First-principles data

compound	symmetry	case	method	remark	result
Sc2InN3	#47	neutral scandium vacancy (VSc) (site 2 of 3), 48-site supercell, all Δμ = 0 relative to the elemental phases	r2SCAN+D3(BJ)-ATM	-	E_f 9.84 eV
RaPo3	P4/mbm	As substituting for Po (6-fold site), 1 in 24	hybrid DFT (HSE06)	doubtful: it includes the strain energy of another functional's geometry	ΔE_sub 1.17 eV
Ca2Pd6Sn	P-3m1	(0001) surface, 11.9 Å film	WC	doubtful: it includes the strain energy of another functional's geometry	surface energy 1.08 J m-2
La2AgAl7	#115	-	vdW-DF-cx	-	D(E) averaged from about 0.4 eV below to about 0.4 eV above E_F 0.375 states/eV per atom
BiSb3Se4Te2	Cm	sheet, 1 layer	rVV10	-	cleaving energy 0.42 J m-2
Cs2KTiF6	Fm-3m	neutral Cu interstitial, 30-atom cell	hybrid DFT (HSE06)	-	net spin magnetisation per cell 2 μB; maximum spin magnetic moment on a single atom 0.762 μB
Ni6InGaN	#216	-	DFT (PBEsol)	-	ΔH_f -0.23 eV per atom
ordered PbSe0.25Te0.75	#6	neutral selenium antisite on the tellurium site (SeTe) (site 2 of 3), 32-site supercell, all Δμ = 0 relative to the elemental phases	BLYP	doubtful: it includes the strain energy of another functional's geometry	E_f -0.57 eV
cobalt phosphoselenide (CoPSe)	#61	(001) facet, 16.6-Å-thick slab	HLE16	-	E_vac − E_CBM 5.83 eV
SrAu2Cu	#166	nickel substituting for copper (NiCu), substituted fraction x = 1/8	DFT (PBEsol)	-	ΔE_sub 0.34 eV
MgLaAu2Zn2	#12	-	DFT (PBEsol)	-	theoretical energy band gap 0.00 eV
Pd2Se3	R-3c	Te substituting for Se, 1 in 24	DFT (PBEsol)	-	D(E) averaged from about 0.4 eV below to about 0.4 eV above E_F 0.522 states/eV per atom
V2W4CN5	#156	-	DFT (PBEsol)	-	bulk modulus B_0 384 GPa
YPdSn	#157	nickel substituting for palladium (NiPd) (next to 6 Sn and 3 Y), substituted fraction x = 1/9	BLYP	-	D(E) averaged from about 0.4 eV below to about 0.4 eV above E_F 0.412 states/eV per atom
TiCoPdGa	#216	indium substituting for gallium (InGa), substituted fraction x = 1/8	DFT (PBEsol)	doubtful: the cells may be in different spin or electronic states, so their differences needn't come from the stated change	net spin magnetisation per cell 0.536 μB
In4GaAs4Sb	I-4m2	-	MACE-MPA-0 (machine-learned potential)	-	lowest zone-center optical phonon frequency (negative if imaginary) 39.73 1/cm
ordered In0.25Al0.75As0.75Sb0.25	#8	-	r2SCAN+D3(BJ)	-	hole eff. mass (directional harmonic avg.) 0.211 m_e
Mg2Ir3Zn3	#38	cobalt substituting for iridium (CoIr) (site 2 of 2), substituted fraction x = 1/9	DFT (PBEsol)	-	D(E) averaged from about 0.4 eV below to about 0.4 eV above E_F 0.575 states/eV per atom; spin polarization ratio near the Fermi energy -18.95 %; net spin magnetisation per cell 1.074 μB; maximum spin magnetic moment on a single atom 1.120 μB
Al	I4/mmm	V substituting for Al, 1 in 36	DFT (r2SCAN)	-	unit cell dimension a 2.826 angstrom; length of lattice vector c 3.953 angstrom; mean dopant–neighbour distance over the 12 closest atoms 2.767 angstrom; relative change in mean atomic volume -0.813 %
LaV2Si2C	P4/mmm	neutral Si interstitial, 24-atom cell, from the pure elements	optB86b-vdW	doubtful: it includes the strain energy of another functional's geometry	E_f 4.56 eV
AgCu2PS4	#31	tin substituting for copper (SnCu), substituted fraction x = 1/8	DFT (r2SCAN)	-	unit cell dimension a 7.556 angstrom; b 6.407 angstrom; length of lattice vector c 6.387 angstrom; mean dopant–neighbour distance over the 4 closest atoms 2.680 angstrom; relative change in mean atomic volume 4.563 %
Sn2SSe3	Cm	-	HSE06+D3	-	volume 25.8 Å³/atom
FeZn3	#139	-	HSE12s	-	magnetic moment per atom 0.66 μB per atom
Y3PtAu2In3	P-62m	(10-10) surface, 19.9 Å film	DFT (r2SCAN)	-	work function Φ 3.50 eV